According to PBEsol, HfZrPbCaO6 (space group I-4) has a computed minimum vertical band gap of 3.334 eV.